First-principles data

Task: estimate the SevenNet-l3i5 (machine-learned potential) result for ZrSn2SiO8 [#8] (remark: doubtful: the cell and its end members may not have kept one structure).
Answer: energy of mixing from ZrSi3O8 and ZrSn3O8 in the Fmm2 structure 5.767 meV/atom